Task: estimate the r2SCAN+rVV10//rev-vdW-DF2 result for the reaction MoBr4* + SiH3* → MoBr3* + SiH3Br* on Si-terminated tetragonal MoSi2(112) (remark: the same calculation in rev-vdW-DF2 missed its lab check; only an estimate, as no saddle converged).
Answer: activation energy relative to the separately adsorbed reactants 0.32 eV

Q: What does optB88-vdW//rev-vdW-DF2 give for the reaction Ru(Me-amd)2* + H* → Ru(Me-amd)* + HMe-amd* on Ru/Si-terminated CsCl-type RuSi(110) (HMe-amd: N,N'-dimethylacetamidine, Me-amd: N,N'-dimethylacetamidinate) (remark: the same calculation in rev-vdW-DF2 missed its lab check; the barrier may be far too high, as the path may not begin at the reactant's lowest pose; DFT didn't follow the whole path)?
A: The activation energy relative to the separately adsorbed reactants is 2.11 eV.